r²SCAN predicts that Y₆AuZn₅ (Cmmm, No. 65) has a mean interband ε2 from 800 to 2500 nm of 21.
r²SCAN predicts that YTiCo₂ (P4/mmm, No. 123) has a mean interband ε2 from 800 to 2500 nm of 25.